Formula; Space group; System; Functional; Remark; Result; measured
Sc4Y; I4/mmm; -; MVS; -; electronic DOS in a window of about ±0.2 eV centered on the Fermi energy 1.693 states/eV per atom; -
Mo2NZr; Cmmm; -; DFT (r2SCAN); -; E_f -0.48 eV per atom; -
L12 GeNi3; Pm-3m; -0.8% uniaxial strain along [111]; DFT (PBEsol); -; volume per atom 10.9 A^3/atom; -
hexagonal CoGeMn; P63/mmc; +0.8% biaxial strain in the (10-10) plane; DFT (PBEsol); -; magnetic moment 0.94 μ_B/atom; unstrained CoGeMn (Ni2In type, P63/mmc): saturation moment per atom = 0.9 μB
ordered La2Se0.5S1.5Po; Cm; -; DFT (PBEsol); -; "average high-frequency dielectric constant 8.454; direction-averaged n(0) 2.908"; -
GaHg2Y3; P4/mmm; on the lattice of Y3Au2Ga; DFT (PBEsol); -; electronic DOS in a window of about ±0.2 eV centered on the Fermi energy 0.949 states/eV per atom; -
CaCuPtSi2; I-4m2; -; DFT-LDA; -; electronic DOS in a window of about ±0.2 eV centered on the Fermi energy 0.446 states/eV per atom; -
RuTaW2; C2/m; -; DFT (PBEsol); -; compression modulus 293 GPa; -
Mg2Hf2GeO8; C2; -; AM05; -; volume per atom 11.9 A^3/atom; -
Cd3Zn2S4Te; Imm2; -; Stillinger-Weber (force field); -; "modulus of rigidity (Hill average) 34.50 GPa; E_Hill 89.29 GPa; max. Γ phonon freq. (computed cell) 446.3 1/cm; Poisson's ratio from the Hill-averaged bulk and shear moduli 0.294; longitudinal sound speed in the polycrystalline material 4.891 km s⁻¹; polycrystalline shear wave velocity 2.642 km s⁻¹"; -
Mg2O7SrTi2; Imm2; -3% uniaxial strain along [100]; DFT (r2SCAN); -; εs 45.6; -
Ti2MnB2; Cmmm; -; TM; -; theoretical band gap 0.00 eV; -
GaIO6Sn; P312; -; DFT-LDA; -; hole effective mass mh* harmonically averaged over directions 0.486 m_0; -
Na2ClBr; P4/mmm; -; r²SCANh; -; volume per atom 23.9 A^3/atom; -
K2TeI6 (potassium hexaiodotellurate(IV)); Fm-3m; -; r²SCAN+D3(BJ)-ATM; doubtful; hole effective mass mh* harmonically averaged over directions 0.812 m_0; -
Cs2ThAu2Te4; C2/m; -; DFT (PBEsol); -; "mean nearest-neighbour distance 2.997 Å; cell length b 4.587 Å"; -
Si2S3O; C2; +3% biaxial strain in the (010) plane; HSE12s; -; "theoretical minimum direct band gap 4.535 eV; strain energy 10.17 meV/atom; average in-plane normal stress (+ tensile, − compressive) 2.527 GPa"; -
CdHfN2; R-3m; -; DFT (r2SCAN); -; theoretical minimum direct band gap 1.341 eV; -
AgCuSb; F-43m; -; hybrid DFT (HSE06); -; "electronic DOS in a window of about ±0.2 eV centered on the Fermi energy 0.296 states/eV per atom; mean Fermi velocity ⟨vF⟩ 11.45 10⁵ m/s; modulus of rigidity (Hill average) 20.58 GPa; E_Hill 56.90 GPa; C11 100.5 GPa; C12 70.98 GPa"; -
Mo2PtRh; Pmm2; -; LAK; doubtful: it includes the strain energy of another functional's geometry; E_f -0.24 eV per atom; -
ordered PbS0.25Te0.75; R-3m; -; WC; doubtful: it includes the strain energy of another functional's geometry; E_f -0.40 eV per atom; -
Cu2InBTeSe3; P1; -; DFT (PBEsol); -; E_f -0.17 eV per atom; -
BiIn2SbSe4Te2; Cm; -; HSE06+D3(BJ); -; E_f -0.44 eV per atom; -
LaRuSi3; I4mm; -; hybrid DFT (HSE06); -; volume per atom 17.9 A^3/atom; -
LiLuZn; P-62m; -; hybrid DFT (HSE06); -; electronic DOS in a window of about ±0.4 eV centered on the Fermi energy 0.605 states/eV per atom; -
CaHMgP; R-3m; -; SOGGA11; -; theoretical band gap 1.27 eV; -
LiNOZr; Pmmn; -; RPA@r²SCAN; -; E_f -2.25 eV per atom; -
B4HfLu; Pmmm; -; AM05; -; electronic DOS in a window of about ±0.2 eV centered on the Fermi energy 0.192 states/eV per atom; -
Mo3S6Te2Ti; P3m1; -; r²SCAN+rVV10; -; theoretical band gap 0.00 eV; -
CdOSc2Zr; P4/mmm; -; MACE-MPA-0 (machine-learned potential); -; "C44 75.87 GPa; Poisson's ratio from the Hill-averaged bulk and shear moduli 0.226; longitudinal sound speed in the polycrystalline material 5.768 km s⁻¹; polycrystalline shear wave velocity 3.430 km s⁻¹; Debye temperature ΘD from the average sound velocity 433.6 K"; -
MoNbSe3Te; P3m1; -1% biaxial strain in the (0001) plane; rVV10; -; volume per atom 23.0 A^3/atom; -
LuNaO6P2; R3; -; WC; -; hole effective mass mh* harmonically averaged over directions 1.628 m_0; -